Computed values

According to PBE0, tetragonal KAgC₂ in P4/mmm has a volume of 25 Å³/atom. According to DFT-PBEsol, hexagonal Fe₃GaSn₂ in P6/mmm has an elastic constant C44 of 61.14 GPa, a largest spin moment on one atom of 1.897 μB, a Poisson's ratio (Hill average) of 0.275, a longitudinal speed of sound in a polycrystal of 5.241 km/s, a transverse speed of sound in a polycrystal of 2.919 km/s and an elastic Debye temperature of 381.8 K. According to EAM (force field), cubic ZrAuCu₄ in F4̄3m (biaxially strained by -1.6% in the (111) plane) (remark: without LO-TO splitting) has a top optical phonon of 371 cm-1. According to DFT (r2SCAN), rhombohedral ordered In₀.₂₅Ga₀.₇₅As₀.₅Sb₀.₅ in R3m (biaxially strained by -3% in the (112̄0) plane) has an energy relative to the unstrained cell of 18.62 meV/atom and a mean in-plane stress, positive in tension of -3.735 GPa.